Computed values

Cr$_2$IrMnO$_8$ [Cmmm, #65] by r2SCAN -> Curie temperature 260 K, mean field temperature 418 K, Curie Weiss temperature 235 K, magnon bandwidth 263 meV, spin wave stiffness 232 meV Å², exchange stiffness 4.7 pJ/m
C$_2$CaCo [Amm2, #38] by r2SCAN -> mean Bader basin volume (Ca) 12.2 Å³, mean Bader basin volume (Co) 13.8 Å³, mean Bader basin volume (C) 12.2 Å³
CaHfPt$_2$Sc [I$\bar{4}$m2, #119] by r2SCAN -> field gradient Vzz (Pt) -22.8 ×10²¹ V/m², field gradient's asymmetry (Pt) 0.18
Rb2NaFeF6 [Fm-3m] by r2SCAN + SOC -> magnetic anisotropy energy -0.030 meV per magnetic atom
BaGe$_2$Pt$_2$ [I4/mmm, #139] by r2SCAN -> field gradient Vzz (Pt) 6.62 ×10²¹ V/m², field gradient's asymmetry (Pt) 0.00
FeN$_2$Sr [P2$_1$/c, #14] by r2SCAN -> resistivity times mean free path along worst axis 598 ×10⁻¹⁶ Ω m², spin polarisation of current -17 %
zinc silicate phase II, zinc-site cobalt ($\mathrm{Co_{Zn}}$), defect formation energy minimized over growth conditions by r2SCAN with HSE06 band edges -> formation energy with Fermi level at valence band top (charge 0) 0.24 eV
Au$_2$CaPd [R$\bar{3}$m, #166] by r2SCAN -> field gradient Vzz (Au) -25.1 ×10²¹ V/m², field gradient's asymmetry (Au) 0.65, quadrupole coupling size (Au) 332 MHz, highest NQR line (Au) 177 MHz
ordered Mg$_{0.5}$Hg$_{0.5}$O [R$\bar{3}$m, #166] by r2SCAN -> quadrupole coupling size (Hg) 737 MHz, highest NQR line (Hg) 368 MHz
Cd$_3$SiO$_5$ (tricadmium silicate) [P4/nmm, #129], interstitial oxygen ($\mathrm{O_{i}}$) by r2SCAN with HSE06 band edges -> transition level above valence band (0/-2) 2.51 eV, transition level below conduction band (0/-2) 0.01 eV
Al$_4$FeGe$_2$La$_2$ [I4/mmm, #139] by r2SCAN + SOC -> magnetic anisotropy constant -0.11 MJ/m³, magnetic anisotropy energy -0.13 meV per magnetic atom
Y$_2$Au–InGaAs$_2$ (001) interface by r2SCAN -> interface energy -2.09 J/m²